rev-vdW-DF2 gives subsurface interstitial F under the stepped Mo(321) surface (1.8 F atoms/nm², most stable site 2.15 to 4.3 Å deep) a vibrational wavenumber of F in the frozen host (lowest of its three modes) of 335 1/cm, a second lowest of the three F normal-mode frequencies in a rigid host of 509 1/cm and a F local vibrational mode (LVM) frequency, highest of three, host frozen of 538 1/cm.
rev-vdW-DF2 predicts that interstitial F in the subsurface of Ni/Si-terminated NiSi(111) (axes b < a < c, the most weakly bound atom of an adsorbed layer of 10.4 F atoms/nm² (8 per cell), with the others left on the surface, most stable site up to 2.15 Å deep) (remark: metastable, as a structure with another adatom moved lies lower) has a vibrational wavenumber of F in the frozen host (lowest of its three modes) of 151 1/cm, a second lowest of the three F normal-mode frequencies in a rigid host of 320 1/cm and a F local vibrational mode (LVM) frequency, highest of three, host frozen of 472 1/cm.
r2SCAN meta-GGA gives an extra F atom in amorphous Ta4N5 (in one cell, at the most stable site, with nearby atoms Ta 2.23, Ta 2.26, N 2.44, Ta 2.65, Ta 2.73 Å away) (remark: a learned potential made the glass) a vibrational frequency ν_min of F (lowest of 3 modes, fixed host) of 202 1/cm, a middle of the three F normal-mode frequencies in a rigid host of 271 1/cm and a ν_max of the three F modes (host fixed) of 368 1/cm.
r2SCAN meta-GGA gives an added fluorine atom in amorphous Ta₂N (most stable position in a single cell, tantalum neighbors at 2.21, 2.32, 2.71 and 2.78 Å) (remark: a most stable site has a host atom moved to another place, and a lower one may have been missed; a learned potential made the glass) a vibrational frequency ν_min of F (lowest of 3 modes, fixed host) of 173 1/cm, a middle of the three F normal-mode frequencies in a rigid host of 270 1/cm and a ν_max of the three F modes (host fixed) of 273 1/cm.
rev-vdW-DF2 predicts that the transition state for diffusion of F into the Si-terminated C54-TiSi2(111) surface (axes a < b < c, 1.5 F atoms/nm², between its most stable site up to 2.15 Å deep and that 2.15 to 4.3 Å deep) (remark: the clean surface is partly reconstructed) has a ν_⊥(F) (lower of two modes perpendicular to the path, fixed host) of 216 1/cm and an upper transverse-mode frequency of fluorine in the rigid-lattice approximation of 492 1/cm.
rev-vdW-DF2 gives surface-bound atomic fluorine on platinum (111) (F coverage 10.6 atoms/nm² (5 per cell), most weakly bound adatom at its most stable site, the rest staying adsorbed) a vibrational wavenumber of F in the frozen host (lowest of its three modes) of 87 1/cm, a second lowest of the three F normal-mode frequencies in a rigid host of 102 1/cm and a F local vibrational mode (LVM) frequency, highest of three, host frozen of 343 1/cm.
rev-vdW-DF2 gives subsurface F interstitial at the Si-terminated TaSi₂(101̄2) surface (areal fluorine concentration 1.0 nm⁻², lowest-energy configuration with the atom 2.15–4.3 Å below the surface) (remark: a host atom moved far off its site) a vibrational wavenumber of F in the frozen host (lowest of its three modes) of 219 1/cm, a second lowest of the three F normal-mode frequencies in a rigid host of 273 1/cm and a F local vibrational mode (LVM) frequency, highest of three, host frozen of 378 1/cm.
rev-vdW-DF2 predicts that interstitial F in the subsurface of Al/Sc-terminated Al₃Sc(111) (1.1 F atoms/nm², lowest-energy site within 2.15 Å below the surface) has a vibrational wavenumber of F in the frozen host (lowest of its three modes) of 138 1/cm, a second lowest of the three F normal-mode frequencies in a rigid host of 209 1/cm and a F local vibrational mode (LVM) frequency, highest of three, host frozen of 267 1/cm.